Simulation summary

compound	system	functional	remark	d_F-Cl [Å]	vertical distance above the highest heavy atom of the adsorbate-free surface [Å]
bare monoclinic-phase HfO2 (001) substrate	F atom (in ClF; bonded to Cl) of reacted ClF3 (split into ClF (on O) and 2 × F (on Hf)), areal coverage of 0.95 per square nanometer	r2SCAN+rVV10	the surface is metastable, as it has a lower form; other products may be lower	1.73	2.9